First-principles data

Crystal	Space group	Functional	Remark	Formation energy from the elements [eV/atom]
PTe	Cmcm	rev-vdW-DF2	doubtful: two programs disagree under rev-vdW-DF2	0.36